DFT results

initially bare Mo(100), then modified (added N: 1.3 per nm²), recoil ejection of MoN from the surface, kick along the outward normal to the group MoN as a whole with ligands that it shared with its neighbours, which has 9 Mo-Mo and 4 N-Mo bonds to the surface and whose Mo lies 0.60 Å below the highest atom, 0.79 nm² cell at 0 K, one trajectory after a recoil of 8.047 eV / r²SCAN molecular dynamics / gain in potential energy (at 190.84 fs): 6.17 eV / gain in potential energy (at 202.06 fs): 6.89 eV